Calculated properties

We ran DFT (r2SCAN) on the (110) face of monoclinic AlGe6Nd2 [C2/m, monoclinic] (outermost layer 2 Ge, subsurface 2 Ge and, on the other side, outermost layer Ge, subsurface Nd) and found that its mean surface energy is 0.93 J/m² and its mean tensile surface stress averaged over directions is 1.2 N/m.

We ran DFT (r2SCAN) on the (111) face of orthorhombic CdCu2GeS2Se2 [Fmm2, orthorhombic] (outermost layer a half layer of Cd, subsurface S, from the bulk band edges) and found that its electron affinity is 4.81 eV.

When the (100) face of orthorhombic AgAs2La [Pbcm, orthorhombic] (outermost layer LaAs, subsurface Ag) is calculated with DFT (r2SCAN), the outer atoms move out from slab middle (La) is -0.34 Å and the outer atoms move out from slab middle (As) is -0.16 Å.

We ran DD-RSH-CAM on a C-on-O substitution in monoclinic Cd2O17P6 [P2_1/c, monoclinic] (Wyckoff position 2a (0, 0, 0)) (remark: By its imaginary polar vibration the perfect crystal would distort at 0 K, and these numbers are for the undistorted form) and found that its transition level above valence band (-1/-2) is 7.34 eV and its transition level below conduction band (-1/-2) is 2.22 eV.

When As on Ga's site next to Mg on Ga's site in zinc-blende GaAs [F-43m] is calculated with hybrid DFT (HSE06), the binding energy (positive if they attract) (As_Ga(+2) + Mg_Ga(-1) → As_Ga–Mg_Ga(+1)) is 0.56 eV, the binding energy (positive if they attract) (As_Ga(+1) + Mg_Ga(-1) → As_Ga–Mg_Ga(0)) is 0.31 eV and the binding energy (positive if they attract) (As_Ga(0) + Mg_Ga(-1) → As_Ga–Mg_Ga(-1)) is 0.07 eV.

When the (101) face of tetragonal FePd3 [I4/mmm, tetragonal] (outermost layer Pd, subsurface Fe and, on the other side, outermost layer Pd, subsurface Pd and Fe) is calculated with DFT (r2SCAN), the mean surface energy is 1.95 J/m² and the mean tensile surface stress averaged over directions is 2.1 N/m.

When a Te-on-Zn antisite defect in cubic Cd7Te8Zn [F-43m, cubic] is calculated with r2SCAN+rVV10 with HSE06 band edges, the zero phonon line (electron capture at charge +1) is 1.16 eV, the relaxation energy (electron capture at charge +1) is 0.33 eV, the mean phonon energy (electron capture at charge +1) is 14 meV, the lower bound on the Huang Rhys factor (electron capture at charge +1) is 23.0, the classical barrier to nonradiative capture (electron capture at charge +1) is 0.53 eV and the emission peak if radiative (electron capture at charge +1) is 0.83 eV.

When the (100) face of orthorhombic K2Na3P3Si [Pnma, orthorhombic] (outermost layer K, subsurface Na, from the bulk band edges) is calculated with r2SCAN+rVV10, the electron affinity is 1.49 eV.